First-principles data

[DFT (r2SCAN)] Ge1 In1 Pb2 S5 (space group #36): formation energy from the elements = -0.57 eV/atom
[DFT (r2SCAN)] AuSn (space group Pnma): Fermi-level DOS projected onto Au 5d orbitals (per eV per Au atom) = 0.10, Fermi-level DOS projected onto Sn 5s orbitals (per eV per Sn atom) = 0.094, Fermi-level DOS projected onto Sn 5p orbitals (per eV per Sn atom) = 0.54
[DFT (r2SCAN)] Cu1 Mg2 O6 W1 (space group #14): V/N = 10.6 Å^3/atom
[r2SCAN+rVV10] Pu1 Se8 Tl4 Y3 (space group #166): avg. Bader vol. (Tl) = 30.6 Å3, avg. Bader vol. (Y) = 15.4 Å3, avg. Bader vol. (Pu) = 21.4 Å3, avg. Bader vol. (Se) = 34.0 Å3
[DFT (r2SCAN)] As1 O2 (space group #15): n-type DOS effective mass = 1.7 mₑ, conduction-band effective DOS at 300 K = 5.4e+19 cm^-3, splitting between the lowest and second-lowest conduction bands = 1.93 eV, hole mass = 2.1 mₑ, valence-band density-of-states effective mass = 3.2 mₑ, Nv at 300 K = 1.4e+20 cm^-3
[DFT (r2SCAN)] Be2 Eu2 Ge1 O7 (space group #113): convex hull distance ΔE_hull = 0.0 meV atom⁻¹, cohesive energy Ec = 5.80 eV/atom, crystal density = 6.17 g cm⁻³
[DFT (r2SCAN)] La1 Zr5 (space group #187): imaginary part of the interband dielectric function at 0.5 eV = 75, imaginary part of the interband dielectric function at 0.75 eV = 74, imaginary part of the interband dielectric function at 1 eV = 63, imaginary part of the interband dielectric function at 1.25 eV = 53, imaginary part of the interband dielectric function at 1.5 eV = 40, imaginary part of the interband dielectric function at 2 eV = 26
[DFT (r2SCAN)] Co1 Ta8 (space group #139): unscreened Drude plasma energy = 5.03 eV, minimum Drude plasma frequency over polarization directions = 4.35 eV, lowest plasmon energy = 21.79 eV, quasi-static Q_LSPR (−ε1/ε2) at 633 nm = 0.22, solar-weighted absorptance of an optically thick sample = 35 %, luminous transmittance T_lum for a 10 nm thin film = 21 %
[r2SCAN+rVV10] Zn(NO3)2·2H2O (space group #14): elastic tensor component C46 = 2.0 GPa
[hybrid DFT (HSE06)] N1 P1 S2 Sc4 (space group #10): calculated band gap Eg = 0.00 eV
[DFT (r2SCAN)] La2GdMg3Ir2Pd (space group Amm2): La-site Vzz = 3.20 ×10²¹ V/m², La quadrupolar asymmetry parameter ηQ = 0.44, unsigned quadrupole coupling constant (QCC) of La = 15.9 MHz, maximum lanthanum nuclear quadrupole resonance (NQR) frequency = 3.34 MHz, Gd-site Vzz = -7.03 ×10²¹ V/m², Gd quadrupolar asymmetry parameter ηQ = 0.96
[hybrid DFT (HSE06)] Er1 I1 O6 Sr1 (space group #163) (remark: 4f levels left out): calculated band gap Eg = 4.54 eV
[r2SCAN+rVV10] Ca3Pt2Bi3 (space group Cmcm): occupation n_5d per Pt atom = 9.3, barycentre of the filled part of the Pt 5d band referenced to the Fermi energy = -3.15 eV, occupation n_6s per Bi atom = 1.8, barycentre of the filled part of the Bi 6s band referenced to the Fermi energy = -11.39 eV, occupation n_6p per Bi atom = 4.0, barycentre of the filled part of the Bi 6p band referenced to the Fermi energy = -3.07 eV
[r2SCAN+rVV10] C6 F5 O1 Tl1 (space group #2): incompressibility = 18 GPa
[DFT (r2SCAN)] Ag1 Ca3 Si3 (space group #12): 450 nm reflectance = 46 %, 550 nm reflectance = 41 %, 633 nm reflectance = 40 %, 650 nm reflectance = 39 %
[DFT (r2SCAN)] C4 Ir1 Sc3 (space group #12): elastic tensor component C46 = -9.7 GPa
[DFT (r2SCAN)] Al1 Ni1 Zr2 (space group #11): worst-axis ρ0λ = 29.9 ×10⁻¹⁶ Ω m²
[DFT (r2SCAN)] Au1 Gd4 Li1 O8 (space group #65): n-type DOS effective mass = 3.5 mₑ, conduction-band effective DOS at 300 K = 1.7e+20 cm^-3, energy difference from the first conduction band to the next with the same spin = 2.01 eV, hole mass = 2.5 mₑ, valence-band density-of-states effective mass = 4.9 mₑ, Nv at 300 K = 2.7e+20 cm^-3
[DFT (r2SCAN)] Al1 Ga1 Sr2 (space group #11): unscreened Drude plasma energy = 2.91 eV, minimum Drude plasma frequency over polarization directions = 2.30 eV, lowest plasmon energy = 10.30 eV, quasi-static Q_LSPR (−ε1/ε2) at 633 nm = 0.04, solar-weighted absorptance of an optically thick sample = 52 %, luminous transmittance T_lum for a 10 nm thin film = 39 %
[r2SCAN+rVV10] Cs1 S1 Se1 U1 (space group #160): avg. Bader vol. (Cs) = 36.8 Å3, avg. Bader vol. (U) = 22.3 Å3, avg. Bader vol. (Se) = 36.1 Å3, avg. Bader vol. (S) = 31.8 Å3
[DFT (r2SCAN)] Ni1 Sn1 Zr1 (space group #186), tin-119 Mössbauer spectra: δIS (Sn, rel. to CaSnO3 or SnO2) = 1.52 mm/s, ΔEQ(Sn) = -0.64 mm/s, Sn-site Vzz = 7.78 ×10²¹ V/m², Sn quadrupolar asymmetry parameter ηQ = 0.00
[r2SCAN+rVV10] Rb2 Te3 U1 (space group #12): n-type DOS effective mass = 12 mₑ, conduction-band effective DOS at 300 K = 1e+21 cm^-3, energy difference from the first conduction band to the next with the same spin = 0.02 eV, hole mass = 4.0 mₑ, valence-band density-of-states effective mass = 6.2 mₑ, Nv at 300 K = 3.9e+20 cm^-3
[r2SCAN+rVV10] C14H9Cu2N5S2 (space group #4): in-plane me* = 3.0 mₑ, n-type DOS effective mass = 4.6 mₑ, conduction-band effective DOS at 300 K = 2.5e+20 cm^-3, splitting between the lowest and second-lowest conduction bands = 0.01 eV, hole mass = 2.4 mₑ, in-plane hole effective mass = 1.7 mₑ
[DFT (r2SCAN)] Mn9Co7 (space group Pm-3m): imaginary part of the interband dielectric function at 3 eV = 22, imaginary part of the interband dielectric function at 5 eV = 7.5